DFT results

crystal & symmetry & system & theory & remark & result \\
\hline
Sc4Ti2MgZnN2 & I4/mmm & - & PBEsol+DMFT & - & largest screened d-shell local moment in the paramagnetic phase 0.215 μB; maximum equal-time d-shell moment 1.633 μB; quasiparticle mass enhancement 1/Z 1.161 \\
NiBiTe & Pmn21 & - & r²SCAN & - & formation energy from the elements -0.2 eV/atom \\
MgGeF6 (magnesium hexafluorogermanate) & Fm-3m & - & PET-MAD-S 1.6 (machine-learned potential) & without LO-TO splitting & maximum zone-center phonon frequency (no LO-TO splitting) 698 cm^-1 \\
calcium aluminum nitride Ca2AlN4 & I4/mmm & - & r²SCAN+D3(BJ) & - & formation energy from the elements -0.2 eV/atom \\
Ca2Ag2SeTeF2 & P4mm & on the lattice of Sr2Ag2SeTeF2 & DFT-LDA & - & theoretical band gap E_g 0.5 eV \\
cinnabar (mercuric sulfide) & - & - & DFT-LDA & - & softest optical mode frequency at q = 0 (negative if unstable) 31.25 cm^-1 \\
GaAs (gallium(III) arsenide) & P63/mmc & - & GFN1-xTB (tight binding) & - & total energy per atom referenced to the zinc-blende (B3) structure 255.4 meV per atom \\
In5GaP4Sb2 & C222 & -0.5% strain applied along the [010] axis & r²SCAN & without LO-TO splitting & maximum zone-center phonon frequency (no LO-TO splitting) 328 cm^-1 \\